First-principles data

Task: estimate the r2SCAN+rVV10 result for MoO2Cl2(ads) on surface-fluorinated wurtzite-structure ZnO(10-10) with 11.9 F per 100 Å² (non-dissociative adsorption, θ = 0.75 nm⁻²) (remark: partly dissociated, with a bond stretched by over 18%; the surface is metastable, as it has a lower form; at best metastable, as a reacted form is lower in r2SCAN+rVV10; a bond of the surface opens).
Answer: length of the shortest adsorbate-to-surface Cl-Zn bond 2.37 angstrom, length of the shortest adsorbate-to-surface O-Zn bond 2.03 angstrom, length of the shortest adsorbate-to-surface Mo-F bond 2.11 angstrom, length of the shortest adsorbate-to-surface Mo-O bond 1.91 angstrom, largest Mo-Cl bond length change upon adsorption 0.601 angstrom and largest Mo-O bond length change upon adsorption 0.064 angstrom